Simulation summary

| compound | case | method | remark | result |
|---|---|---|---|---|
| CH3NC(CH2)N* → CH3NC(CH)N* + H* step on the (101) face of Al/Cu-terminated θ-CuAl2 | - | optB88-vdW//rev-vdW-DF2 | not checked against measurements | ΔEr (each adsorbed species calculated separately) -0.10 eV |
| formation of SiCl2* and I* from adsorbed SiCl2I on (010)-oriented ScSi with Sc/Si surface termination (Miller indices for c < a < b) | - | r²SCAN+rVV10//rev-vdW-DF2 | not checked against measurements | ΔEr (each adsorbed species calculated separately) -1.27 eV |
| CHC* → CH* + C* on Ir(100) | - | optB88-vdW//rev-vdW-DF2 | not checked against measurements | ΔEr (each adsorbed species calculated separately) -0.47 eV |
| hydrogenated a-SiCN containing 21 atom % H (Si46N32C26H28 supercell) | reaction Si-C + HCl → Si-Cl + H-C of one molecule with one Si-C bond, mean from a sample of 2 typical bonds | r²SCAN on r²SCAN+rVV10 geometries | the same calculation in r2SCAN+rVV10 missed its lab check on reaction energies; the glass is a bond-switching model; this glass's gap and easiest reactions may be those of defects; many such bonds gave no path | energy of reaction from the separated gas molecule and glass, negative when energetically favored -0.25 eV |
| H abstraction from adsorbed HMe-amd, leaving Me-amd* and H*, on the (110) surface of Al/Ru-terminated RuAl | HMe-amd: N,N'-dimethylacetamidine, Me-amd: N,N'-dimethylacetamidinate | RPBE//rev-vdW-DF2 | not checked against measurements | ΔEr (each adsorbed species calculated separately) -0.58 eV |
| Si44O66 model of amorphous SiOₓ with x = 1.5 | reaction Si-O + HCl → Si-Cl + H-O of one molecule with one Si-O bond, one bond picked for low TS energy, r = 1.66 Å, attacked Si coordination: 3 O + 1 Si, leaving O coordination: 2 Si, angle at leaving atom: 121° | PBE0-D3(BJ) on r²SCAN+rVV10 geometries | the same calculation in r2SCAN+rVV10 missed its lab check on reaction energies; the glass is a bond-switching model | energy of reaction from the separated gas molecule and glass, negative when energetically favored 0.22 eV |
| cyclo[CH(SiI)CHCHCHCH]* ⟶ (Cp)* + SiI* on CoSi2(110) with mixed Co/Si termination | - | optB88-vdW//rev-vdW-DF2 | not checked against measurements | ΔEr (each adsorbed species calculated separately) -0.32 eV |
| vitreous CaMgSi2O6 | reaction Si-O + HF → Si-F + H-O of one molecule with one Si-O bond, single site picked for low TS energy, d(Si–O) = 1.6 Å, attacked Si coordination 4 O, leaving O coordination 1 Si + 2 Ca, angles to the bond at that O = 94°, 134° | r²SCAN+rVV10 | this method missed its lab check on reaction energies; a learned potential made the glass; other bonds change too; the search is unsure in glasses with a metal; the attacked bond doesn't fully break | energy of reaction from the separated gas molecule and glass, negative when energetically favored -0.55 eV |
| α-AlF3(01-12) at its fivefold site | ligand transfer F* + SiCl2(CH3)2 → Cl* + SiFCl(CH3)2, which hands Cl to a top Al atom (originally bonded to 5 F), 1.92 nm² cell | ωB97M-V//r²SCAN+rVV10 | not checked against measurements; the ligand ends on another atom | E(separated products) − E(most strongly bound state found) 1.57 eV |
| β-Si3N4(0001) with surface densities of 6.0 NH2/nm² and 6.0 NH/nm² | etch step (*N)2(*NH)SiF + HF(g) + NH3(g) → (*N)(*NH)SiF2 + *NH + NH3(g) (HF breaking the Si-N back bond (to *N), with NH3 as the proton's relay), cell area 1.50 nm² | ωB97M-V//r²SCAN+rVV10 | not checked against measurements | net reaction energy including product desorption, relative to the separated reactants 0.09 eV; most favorable ΔEr among the sites examined, with reactants and products both at infinite separation -0.16 eV; reaction energy to the adsorbed products, referenced to the separated reactants, excluding desorption -0.14 eV |
| amorphous SiOCN (hydrogen content 11 at.%, cell composition Si40O40N18C10H14) | reaction Si-N + H2S → Si-SH + H-N of one molecule with one Si-N bond, at a typical bond of length 1.74 Å, where the Si under attack has 3 O and 1 N neighbors and the departing N has 1 H and 2 Si, at 107° and 139° to the bond | PBE0-D3(BJ) on r²SCAN+rVV10 geometries | the same calculation in r2SCAN+rVV10 missed its lab check on reaction energies; the glass is a bond-switching model; the attacked bond doesn't fully break | energy of reaction from the separated gas molecule and glass, negative when energetically favored 1.34 eV |
| the reaction Al(CH3)3I* + ZrI3* → Al(CH3)2I* + Zr(CH3)I3* on Al-terminated D023-ZrAl3(110) | - | r²SCAN+rVV10//rev-vdW-DF2 | this method puts whole depositions too far uphill; an adsorbate has partly split | ΔEr (each adsorbed species calculated separately) -0.90 eV |
| reaction MoCpN* + H* → MoN* + CpH* on Mo/N-terminated β-Mo2N(001) | - | rev-vdW-DF2 | this method puts whole depositions too far uphill | ΔEr (each adsorbed species calculated separately) 0.52 eV |
| low-k organosilicate glass (SiCOH) with a 1:3 CH3:Si ratio (Si30C10O55H30 supercell) | reaction Si-O + CH3OH → Si-OCH3 + H-O of one molecule with one Si-O bond, attack at the Si of one SiO4 unit, 1.6 Å bond taken as typical, leaving O shared by 2 Si with a bridging angle of 147° | r²SCAN on r²SCAN+rVV10 geometries | the same calculation in r2SCAN+rVV10 missed its lab check on reaction energies; the glass is a bond-switching model | energy of reaction from the separated gas molecule and glass, negative when energetically favored 0.52 eV |
| vitreous InGaZnO4 | reaction In-O + HF → In-F + H-O of one molecule with one In-O bond, one typical site: 2.13 Å bond, attacked In with 6 O neighbors, leaving O with 1 Ga and 2 In neighbors, angles to the bond 98° and 136° | r²SCAN+rVV10 | this method missed its lab check on reaction energies; a learned potential made the glass; other bonds change too; the search is unsure in glasses with a metal; the molecule falls apart with no barrier; the attacked bond doesn't fully break | energy of reaction from the separated gas molecule and glass, negative when energetically favored -0.73 eV |
| bare α-Al2O3(1-102) | etch step *OH + *OH → *O + H2O(g) (H2O forming from OH and a neighbouring OH; once the site has reacted with 2 HF), 1.22 nm² cell | HSE06-D3(BJ)//r²SCAN+rVV10 | not checked against measurements; the initial surface may have a lower form; the product is barely a minimum | ΔE (adsorbed products, before desorption) 1.60 eV |
| β-Ga2O3(010), hydroxylated, terminal OH 5.8 nm⁻², bridging OH 5.8 nm⁻² | reaction O-H* + O-Ga(OH)2* → (O)2Ga(OH)* + H2O (condensation; following O-H* + GaMe3 → O-GaMe2* + CH4 and then O-GaMe2* + H2O → O-GaMe(OH)* + CH4 and then O-GaMe(OH)* + H2O → O-Ga(OH)2* + CH4; the grafted Ga is bonded to one O and one OH of the surface), surface supercell of 1.37 nm² | rev-vdW-DF2//r²SCAN+rVV10 | not checked against measurements | E_rxn to the isolated products, best site sampled 1.05 eV |
| reaction Ti(N(CH3)2)2(NH2)(Cp)* → Ti(HN(CH3)2)(N(CH3)2)Cp(NH)* on N/Ti-terminated TiN(100) | - | r²SCAN+rVV10//rev-vdW-DF2 | this method puts whole depositions too far uphill | ΔEr (each adsorbed species calculated separately) 0.70 eV |
| bare MgO(100) | ligand transfer O* + PF5 → O-PF4* + F*, which hands F to a top Mg atom (originally bonded to 5 O), 1.41 nm² cell | r²SCAN+rVV10 | not checked against measurements; includes a rearrangement of the surface | reaction energy with the separated reactants as the zero of energy -0.60 eV |
| a-SiO2 with a free-OH surface coverage of 1.4 groups/nm² | etch step (*O)3SiF + HF(g) → (*O)2SiF2 + *OH (HF breaking the Si-O back bond, with a neighbouring group of the surface as the proton's relay), Si center, neighbors before reaction F (1.58 Å), O (1.62 Å), O (1.64 Å) and O (1.66 Å), scission of the 1.62 Å bond, 1.45 nm² cell | r²SCAN+rVV10 | not checked against measurements; one patch of a glass that a learned potential made; one site of one small amorphous model; the surface is metastable, as it has a lower form | reaction energy from separated reactants to product at the most favorable site found -2.01 eV |
| the reaction AlH2Cl* → AlHCl* + H* on Al-terminated Ni2Al3(10-11) | - | rev-vdW-DF2 | this method puts whole depositions too far uphill | ΔEr (each adsorbed species calculated separately) 0.03 eV |
| bare anatase TiO2(101) | reaction SiCl3* → SiCl2* + Cl* (further dissociation; following Si2Cl6 → SiCl3* + SiCl3*; the grafted Si is bonded to one O of the surface; SiCl3 = trichlorosilyl), 1.16 nm² cell | RPBE//r²SCAN+rVV10 | not checked against measurements; other bonds change too; the initial surface has a lower form | reaction energy (ΔE_rxn) -1.24 eV |
| reaction Si2H6* → 2 SiH3* on Ni-terminated δ-Ni2Si(100) (axes b < a < c) precovered with 2.9 CH2CHCH2 per nm² | A = 1.05 nm² | r²SCAN+rVV10//rev-vdW-DF2 | not checked against measurements; the layer rearranges into a higher form than its reference, and a lower one may exist; it may split as it lands | ΔEr (each adsorbed species calculated separately) -0.51 eV |
| otherwise H-covered Si(001)-2×1 | reaction CH3* + H* → CH4(g) (recombinative desorption) at facing atoms of two dimer rows (Si-CH3 and Ge-H), 2.36 nm² cell | rev-vdW-DF2//r²SCAN+rVV10 | not checked against measurements | E(separated products) − E(initial state) 1.82 eV; ΔE to the adsorbed products (before desorption) 1.67 eV; energy change on desorption of the product molecule (adsorbed → gas) 0.15 eV |